DFT results

Formula & Symmetry & Theory & Overall single-axis fraction of the VBM spin texture (r2SCAN) [%] & CBM spin splitting (r2SCAN) [meV] & r²SCAN linear spin-splitting constant α_CBM [eV Å] & r2SCAN Rashba fraction of the CBM spin texture [%] & Fraction of the CBM spin texture along a single axis (r2SCAN) [%] & Overall uniaxial spin fraction at the conduction band minimum in r²SCAN [%] \\
\hline
In3Al7Sb10 & C222, No. 21 & r2SCAN with spin-orbit coupling & 72 & 8 & 0.30 & 100 & 55 & 51 \\